| Compound | System | Method | Remark | Result |
|---|---|---|---|---|
| clean (100) facet of the cubic polymorph of TaN (distorted structure) | surface Ta atom (bonded to H and 5 N; 0.7 Å below the adsorbate-free surface's top heavy atom) beside intact adsorbed SiHMe3, adsorbed at a surface density of 0.65 × 10¹⁴ per cm² | RPBE ΔSCF on r2SCAN+rVV10 geometries | its lab check passed, but had no case like this; the thin slab distorts; the surface is metastable, as it has a lower form; the slab is probably too thin, so it may be 0.4 eV off; its calibration, in a metal, may not carry over; at best metastable, as a reacted form is lower | EB(Ta 4f7/2) (EF = 0, calibrated to one experimental line) 23.78 eV |
| clean (110) surface of tantalum | surface Ta atom (bonded to H and 10 Ta, and to Si of the adsorbate; 0.1 Å above the adsorbate-free surface's top heavy atom; one of 4 alike) beside the adsorbed product of the step Si2H6 → SiH3* + SiH3*, adsorbed at a surface density of 0.81 × 10¹⁴ per cm² | PBEsol ΔSCF on r2SCAN+rVV10 geometries | its lab check passed, but had no case like this; the product may have lower forms | EB(Ta 4f7/2) (EF = 0, calibrated to one experimental line) 21.87 eV; ΔEB(Ta 4f7/2) relative to the substrate line 0.30 eV |